Calculations on monoclinic AlGaN<sub>2</sub> [Cm] with r²SCAN yield a formation energy of -1.18 eV per atom.